DFT results

- NiAl3 (space group C2/m), +2% uniaxial strain along [100]: HSE06 (remark: doubtful: it relaxed to a cell whose proportions differ from the given one's by over 8%) density of states within about 0.2 eV of the Fermi level 0.324 states/eV per atom, mean Fermi velocity 8.379 10⁵ m/s, energy relative to the unstrained cell 2.803 meV/atom, uniaxial stress, positive in tension 2.241 GPa
- Ge2SiC (space group P-4m2), at a pressure of 3 GPa: HSE06 density of states within about 0.2 eV of the Fermi level 0.013 states/eV per atom
- SrRhCl6 (space group R-3m): MS0 density of states within about 0.2 eV of the Fermi level 0.596 states/eV per atom, spin polarisation near the Fermi level -99.74 %, largest spin moment on one atom 0.565 μB
- Ta2Si3Ge5 (space group R3m): HSE06 density of states within about 0.2 eV of the Fermi level 0.400 states/eV per atom